Computed values

Q: What does DFT-r2SCAN give for monolayer CuInP<sub>2</sub>S<sub>6</sub> in the CuInP<sub>2</sub>S<sub>6</sub>-type structure (unpolarized state clamped to the polar lattice, -2% equibiaxial strain) (remark: not checked against measurements)?
A: The energy difference ΔE vs. the polar structure is 238.05 meV per 10-atom cell.